First-principles data

Within r²SCAN+U, calcium ferrite (CaFe$_{2}$O$_{4}$) (Cmcm) is found to have a per-atom electron population of the occupied Fe(3d) states of 5.7, a centroid of the occupied Fe 3d PDOS (E$_{VBM}$ = 0) of -5.76 eV, a per-atom electron population of the occupied O(2p) states of 5.2 and a centroid of the occupied O 2p PDOS (E$_{VBM}$ = 0) of -2.64 eV.
Within r²SCAN+rVV10, C$_{3}$H$_{9}$Cl$_{2}$N$_{5}$ (P$\bar{1}$) is found to have a per-atom electron population of the occupied C(2p) states of 2.4, a centroid of the occupied C 2p PDOS (E$_{VBM}$ = 0) of -5.53 eV, a per-atom electron population of the occupied H(1s) states of 0.5, a centroid of the occupied H 1s PDOS (E$_{VBM}$ = 0) of -7.75 eV, a per-atom electron population of the occupied N(2p) states of 3.7 and a centroid of the occupied N 2p PDOS (E$_{VBM}$ = 0) of -6.47 eV.
ScHf2Ru4Al (R-3m) was studied in r²SCAN, where its per-atom electron population of the occupied Al(3p) states equals 2.1 and its DOS-weighted average of E − E$_{F}$ over occupied Al 3p states equals -3.33 eV.
Within r²SCAN, V$_{12}$FeCo$_{3}$ (Pmmm) is found to have a per-atom electron population of the occupied V(3d) states of 4.0, a DOS-weighted average of E − E$_{F}$ over occupied V 3d states of -1.87 eV, a per-atom electron population of the occupied Fe(3d) states of 6.8, a DOS-weighted average of E − E$_{F}$ over occupied Fe 3d states of -2.24 eV, a per-atom electron population of the occupied Co(3d) states of 7.8 and a DOS-weighted average of E − E$_{F}$ over occupied Co 3d states of -2.29 eV.